First-principles data

PBEsol gives CrO8SiY2 in I-4 (using the Y2SiMoO8 cell parameters) (remark: doubtful) a hole conductivity effective mass (directional harmonic mean) of 4.029 m_0.